{"compound": "Zn₂SnGeSb₄", "space_group": "I4̄, #82", "method": "r2SCAN", "formation energy from the elements [eV per atom]": -0.07}
{"compound": "Ge₇STe₆", "space_group": "R3̄m, #166", "method": "MACE-MPA-0 (machine-learned potential)", "formation energy from the elements [eV per atom]": -0.10}
{"compound": "Ag₆Si", "space_group": "C2/m, #12", "method": "PBEsol", "Debye temperature from elastic constants [K]": 220.2}
{"compound": "CsTlSnF₆", "space_group": "P312, #149", "method": "vdW-DF3-opt2", "atomic volume [Å³ per atom]": 22.6}
{"compound": "KAcSeTe", "space_group": "R3m", "method": "BEEF-vdW", "electron effective mass [m0]": 0.58}
{"compound": "NaTlFe₂Se₄", "space_group": "C2, #5", "method": "PBEsol", "Debye temperature from elastic constants [K]": 126.9}
{"compound": "Cu₃AsS₄", "space_group": "P4̄3m, #215", "method": "LDA", "near-Fermi-level density of states (DOS, window half-width ≈ 0.4 eV) [states/eV per atom]": 0.364}
{"compound": "CaAg2Se2", "space_group": "I4/mmm", "method": "r2SCAN", "harmonic average of the effective mass of holes over crystal directions [m0]": 0.637, "median energy of optical transitions [eV]": 3.951}
{"compound": "Ag3In", "space_group": "P63/mmc", "method": "HSEsol+SOC", "theoretical VBM–CBM gap [eV]": 0.00}
{"compound": "BaLa₂SnO₆", "space_group": "R3, #146", "system": "uniaxially strained by +1.5% along [0001]", "method": "r2SCAN", "strain-induced change in total energy [meV atom⁻¹]": 0.792, "longitudinal stress in uniaxial tension (+) or compression (−) [GPa]": 1.017}
{"compound": "ZnNiSb₂", "space_group": "P3̄m1, #164", "method": "r2SCAN", "ρ [g/cc]": 7.756, "mean nearest-neighbour distance [angstrom]": 2.605, "lattice parameter a [angstrom]": 4.222, "c-axis lattice parameter [angstrom]": 5.099, "mean distance between the zinc site and the 8 closest atoms [angstrom]": 2.777}
{"compound": "Ba₂Y₂LiAg₃", "space_group": "I4mm, #107", "method": "MACE-MPA-0 (machine-learned potential)", "lowest zone-center optical phonon frequency (negative if imaginary) [cm-1]": 39.36}
{"compound": "Ni2GeO4", "space_group": "Fd-3m", "system": "at 4 GPa", "method": "PBEsol", "atomic volume [Å³ per atom]": 9.7}
{"compound": "Ga2AlAs3", "space_group": "C222", "method": "GFN1-xTB (tight binding)", "bulk elastic modulus [GPa]": 59}
{"compound": "Ru₂PtAl₃", "space_group": "Cmmm, #65", "system": "at 3 GPa", "method": "SCAN", "atomic volume [Å³ per atom]": 13.0}
{"compound": "Pd₃Cd₂", "space_group": "I4/mmm, #139", "method": "PBEsol", "remark": "without LO-TO splitting", "highest phonon wavenumber at q = 0 (without LO–TO splitting) [cm-1]": 197}
{"compound": "In₂Ga₂N₃Sb", "space_group": "R3m, #160", "system": "at 4 GPa", "method": "PBEsol", "remark": "without LO-TO splitting", "highest phonon wavenumber at q = 0 (without LO–TO splitting) [cm-1]": 639}
{"compound": "CsCl-type RuAl", "system": "sheared by +3% between the [001] and [110] axes", "method": "r2SCAN", "mean nearest-neighbour distance [angstrom]": 2.546, "minimum first-shell distance around Ru [angstrom]": 2.546, "distance from ruthenium to the furthest atom in its first coordination sphere [angstrom]": 2.619}
{"compound": "AlGa3NAs3", "space_group": "Pm", "method": "r2SCAN", "average distance from the Al site to its first coordination shell [angstrom]": 1.899}
{"compound": "PtCo₃Ge₂", "space_group": "P4mm, #99", "method": "r2SCAN", "atomic volume [Å³ per atom]": 13.1}
{"compound": "TiPdAu₂", "space_group": "Pmmn, #59", "method": "mBEEF", "near-Fermi-level density of states (DOS, window half-width ≈ 0.2 eV) [states/eV per atom]": 0.566}
{"compound": "Pt₁₀PdAu", "space_group": "C2/m, #12", "method": "PET-OMat-S (machine-learned potential)", "formation energy from the elements [eV per atom]": 0.01}
{"compound": "SnGe₁₂Si₃", "space_group": "P3m1, #156", "method": "PBEsol", "formation energy from the elements [eV per atom]": 0.04}
{"compound": "CsRb2LiF4", "space_group": "Imm2", "method": "PBEsol", "theoretical VBM–CBM gap [eV]": 5.18}